Simulation summary

## Ba2ClF2I (P4mm)
SevenNet-l3i5 (machine-learned potential) results
remark: doubtful: the cell and its end members may not have kept one structure
energy of mixing ΔE_mix (reference states: BaFI and BaFCl, both in space group P4/nmm): 13.52 meV atom⁻¹